Computed values

rev-vdW-DF2//r²SCAN+rVV10 run on bare Mo(110) surface, reaction MoOCl4 → MoOCl3* + Cl* at a full inhibitor layer of trimethoxy(propyl)silane (bound by Si(nPr)(OMe)3 → SiC5H13O2* + CH2O* + ½ H2; 2.0 per nm²), cell footprint 1.54 nm² (remark: not checked against measurements; the inhibitors move aside, over an unknown barrier) finished: reaction energy (from the separated reactants to the adsorbed products) = -3.43 eV
PBE0-D3(BJ)//ωB97X-D3(BJ) run on gas-phase dissociation SnMe3(OAc) → SnMe2(OAc) + CH3 (remark: not checked against measurements) finished: bond dissociation energy at 0 K = 2.88 eV
B2GP-PLYP-D3(BJ)//ωB97X-D3(BJ) run on gaseous HfMeCl2, name: dichloro(methyl)hafnium (remark: not checked against measurements) finished: vertical ionization energy = 7.64 eV, adiabatic ionization energy = 7.24 eV, vertical electron affinity = 1.03 eV, adiabatic electron affinity = 1.06 eV, anion vertical detachment energy = 1.14 eV
BEEF-vdW on rev-vdW-DF2 geometries run on pristine Ru(0001), ordered monolayer of the thiol C10H5F17S (R-SH → RS* + ½ H2, R = 1H,1H,2H,2H-perfluorodecyl), 3.17 × 10¹⁴ molecules/cm², 2 per cell (remark: this kind of calculation missed its lab check; such changes were mostly too negative) finished: change in work function on coating = -0.20 eV
HSE06 on r²SCAN geometries run on a-In–Ga–Zn–O with cation ratio In:Ga:Zn = 5:1:6, In atom (bonded to 6 O at 2.18 to 2.24 Å), no defects, quench #2 (remark: such values missed their lab check, which had only other elements; a learned potential made the glass) finished: quadrupole coupling C_Q of ¹¹⁵In = 121 MHz
HSE06 on r²SCAN geometries run on reduced-density amorphous InGaZnO4 (ρ = 5.24 g cm⁻³), 24 Ga atoms, no defects, quench #2 (remark: such values missed their lab check; a learned potential made the glass) finished: mean size of the quadrupole coupling C_Q of ⁷¹Ga (over all) = 17.2 MHz, mean size of the quadrupole coupling C_Q of ⁷¹Ga (over the 20 bonded to 4 O) = 17.4 MHz, mean size of the quadrupole coupling C_Q of ⁷¹Ga (over the 4 bonded to 5 O) = 15.9 MHz
transition-state theory on HSE06-D3(BJ)//r²SCAN+rVV10 run on amorphous HfO2 with 6.7×10¹⁴ OH/cm², reaction [C4H10O3P]H* + Hf(NMe2)4 → [C4H10O3P]Hf(NMe2)3* + HNMe2 (Hf(NMe2)4 = tetrakis(dimethylamido)hafnium) at a full inhibitor layer of butylphosphonic acid (bound by BuPO3H2 + OH* → PC4H10O3* + H2O; 3.3 per nm²), 1.19 nm² surface unit cell, gas-phase pressure of 10 Pa (remark: not checked against measurements; from a constrained structure, not a true saddle; one patch of a glass that a learned potential made; the top may be a constrained point on the way into the layer; with estimated vibrations) finished: Arrhenius activation energy of the reaction from the adsorbed state (250 °C) = 0.41 eV, log10 of the rate constant of the reaction from the adsorbed state in s⁻¹ (250 °C) = 3.5, log10 of the reverse rate constant in s⁻¹ (250 °C) = 5.5, log10 of the reaction probability per collision (250 °C) = -9.0
RPBE//rev-vdW-DF2 run on the reaction 5 TaN(s) + (CH3)3CNH2(g) → Ta5N6(s) + 5/4 C(s) + 11/4 CH4(g) (remark: not checked against measurements) finished: electronic reaction energy = -1.31 eV, reaction free energy with each gas at 1 bar (200 °C) = -2.68 eV, reaction free energy with each gas at 1 bar (300 °C) = -2.91 eV, reaction free energy with each gas at 1 bar (400 °C) = -3.14 eV
optB88-vdW//rev-vdW-DF2 run on CH3C(C)CH2* → CH3C(C)CH* + H* on W(110) (remark: the same calculation in rev-vdW-DF2 missed its lab check) finished: activation barrier from the adsorbed reactant = 0.43 eV
r²SCAN run on yttrium monosilicide [#63], Y–vacancy pair on the Si sublattice (remark: this method missed its lab check on diffusion in compounds; uses lower magnetic states in which it wasn't relaxed) finished: migration barrier (along a) = 3.48 eV, activation energy of diffusion, formation plus migration (along a, stoichiometric crystal at 300 °C) = 8.73 eV, migration barrier (along c) = 2.48 eV, activation energy of diffusion, formation plus migration (along c, stoichiometric crystal at 300 °C) = 7.72 eV, migration barrier counted from the lowest metastable state on its path (along c) = 1.10 eV
r²SCAN run on β-silicon nitride, Si(i) center, total magnetic moment 1 μB for q = -3 and 0 μB for q = -4, metastable configuration at q = -4 (remark: an unsure charge correction; such energies were too low in their lab check) finished: vertical photoionization energy (electron release from charge -4) = 0.66 eV, vertical emission energy if radiative (hole capture at charge -4) = 4.33 eV
PBEsol on HSE06 geometries run on diamond cubic Si [Fd-3m], In on Si's site next to interstitial C, charge 0, spin 1/2, about Cs symmetry, nucleus: Si with 4 Si at 2.33 to 2.36 Å, 3.16 Å from the atom with the most spin, mean of 2 alike (remark: sensitive to the k-mesh; rough, as it's sensitive to the k-mesh; the isotropic part lacks core polarization) finished: isotropic ²⁹Si hyperfine coupling a = -14.1 MHz, axial ²⁹Si hyperfine coupling b (A∥ = a + 2b) = -3.06 MHz